Simulation summary

PBEsol run on HgSTe₂Zn₂ (No. 8) finished: average volume per atom = 27.0 Å³/atom
PBEsol run on Mn3Ga4 (R-3m), (10-11) surface, 3.5 Å film finished: surface energy = 1.59 J m⁻²
LDA run on Bi₆CaLa (No. 123), V(Bi)× (next to 8 Bi, 2 Ca and 2 La), 32-atom cell, from the pure elements (remark: doubtful: it includes the strain energy of another functional's geometry) finished: defect formation enthalpy ΔH_f = 0.76 eV
SCAN run on As₂ScTi₃ (No. 107), As(Ti)× (5-fold site), 30-atom cell finished: DOS near E_F (about ±0.4 eV) = 0.799 states/eV per atom
r²SCAN run on Cl₆CsRe, (112̄0) slab, about 14 Å thick (on the ordered crystal's own axes), with F for the outermost Cl finished: workfunction = 6.28 eV
PBEsol run on AlC₄Nb₂Ti (No. 2) finished: DOS near E_F (about ±0.4 eV) = 0.222 states/eV per atom
optB88-vdW run on (101̄0)-oriented Al₃Ca₃Ge₂Zn surface (No. 189), 18.1 Å film finished: DOS near E_F (about ±0.2 eV) = 0.380 states/eV per atom
MS0 run on (112̄0)-oriented C₃OTi₄ surface (No. 166), 7.6 Å film finished: workfunction = 3.36 eV
r²SCAN run on Co₃Ni₂Ru₂ (No. 160) finished: a-axis lattice constant = 2.566 angstrom, cell length c = 43.48 angstrom
r2SCAN+rVV10 run on GeLa₂NiO₆ (No. 12), In(Ge), 1 in 4 (remark: not the ground state) finished: cell spin magnetic moment = 7 μB, largest atomic spin magnetic moment = 1.625 μB
r2SCAN+D3(BJ) run on Hf₄Se₆Te₄Zr (No. 156), Seᵢ×, 45-atom cell, from the pure elements finished: defect formation enthalpy ΔH_f = 1.46 eV
HSEsol run on MgPSn, (101̄1) slab, about 8 Å thick (on the ordered crystal's own axes), with Pb for the outermost Sn finished: workfunction = 4.08 eV
r²SCAN run on α-O₄Sr₂V (No. 139), Mo(V), 1 in 5 finished: a-axis lattice constant = 3.842 angstrom, cell length c = 12.68 angstrom, ⟨d_NN⟩ (dopant site, 6-fold coordination) = 1.939 angstrom, volume change per atom = 2.313 %
PBEsol run on LiTiNO (Pmmn), neutral Li-on-Ti antisite, 32-atom cell, from the pure elements finished: defect formation enthalpy ΔH_f = 7.40 eV
PBEsol run on H₆K₂Mn (No. 225) finished: bulk modulus = 16 GPa
PET-OMat-S (machine-learned potential) run on (100)-oriented B₂IrLaRu surface (No. 119), 7.8 Å film finished: surface energy = 1.97 J m⁻²